We ran DFT (PBEsol) on titanium atoms randomly occupying aluminum lattice sites in cubic Al (aluminium) (Fm-3m) (c = 2.9/100 per lattice site) and found that its root-mean-square displacement of atoms from their ideal lattice positions is 0.03 Å and its largest principal strain against the perfect crystal at equal volume, in any cell, uncertain by up to 2 points is 0.5 %. We ran DFT (PBEsol) on copper atoms randomly occupying cobalt lattice sites in cubic CoSi2 (cobalt disilicide) (Fm-3m) (9% of Co sites, equivalent to 2.9 per 100 total lattice sites) and found that its root-mean-square displacement of atoms from their ideal lattice positions is 0.04 Å and its largest principal strain against the perfect crystal at equal volume, in any cell, uncertain by up to 2 points is 0.2 %. When chromium atoms randomly occupying titanium lattice sites in orthorhombic TiSi2 (titanium disilicide) (Fddd) (9% of Ti sites, equivalent to 2.9 per 100 total lattice sites) is calculated with DFT (PBEsol), the root-mean-square displacement of atoms from their ideal lattice positions is 0.03 Å and the largest principal strain against the perfect crystal at equal volume, in any cell, uncertain by up to 2 points is 0.2 %.